bare Ru(0001), surface Ru atom (bonded to H and 9 Ru, and to C and Si of the adsorbate; level with the adsorbate-free surface's top heavy atom) beside reacted SiMe2Cl2 (split into C2H6ClSi (on Ru) and Cl (on Ru)), coverage 0.99 per nm² by r2SCAN on r2SCAN+rVV10 geometries (remark: other products may be lower) => Bader charge on Ru in the ground state 0.03 e, final-state Bader charge of Ru, including the core-hole charge -0.24 e
bare (110) face of RuAl, surface Ru atom (bonded to H, 6 Al and 4 Ru, and to 2 C of the adsorbate; 0.2 Å above the adsorbate-free surface's top heavy atom; one of 2 alike) beside reacted GaEt3 (split into C2H5Ga (on Al and Ru) and 2 × C2H5 (on Ru)), coverage 1.00 per nm² by r2SCAN on r2SCAN+rVV10 geometries (remark: other products may be lower) => Bader charge on Ru in the ground state -1.37 e, final-state Bader charge of Ru, including the core-hole charge -1.27 e